{"compound": "rhombohedral La8Co3", "space_group": "R-3, no. 148", "method": "r²SCAN", "modulus of elasticity in shear [GPa]": 6, "modulus of elasticity [GPa]": 17}
{"compound": "rhombohedral LiSnCl3", "space_group": "R3c, no. 161", "method": "r²SCAN", "modulus of elasticity in shear [GPa]": 6, "modulus of elasticity [GPa]": 16}
{"compound": "Ba5Bi2O2", "space_group": "P4/mmm", "method": "r²SCAN", "modulus of elasticity in shear [GPa]": 17, "modulus of elasticity [GPa]": 44}
{"compound": "B20 MnSi", "method": "r²SCAN", "modulus of elasticity in shear [GPa]": 106, "modulus of elasticity [GPa]": 268}
{"compound": "t-AlF3", "method": "r²SCAN", "modulus of elasticity in shear [GPa]": 78, "modulus of elasticity [GPa]": 191}
{"compound": "orthorhombic FeTi2O5", "space_group": "Cmcm, no. 63", "method": "r²SCAN", "modulus of elasticity in shear [GPa]": 62, "modulus of elasticity [GPa]": 168}
{"compound": "hexagonal ScHf3Zr2", "space_group": "P-62m, no. 189", "method": "r²SCAN", "modulus of elasticity in shear [GPa]": 55, "modulus of elasticity [GPa]": 139}
{"compound": "orthorhombic TmFeH4", "space_group": "Cmcm, no. 63", "method": "r²SCAN", "modulus of elasticity in shear [GPa]": 66, "modulus of elasticity [GPa]": 167}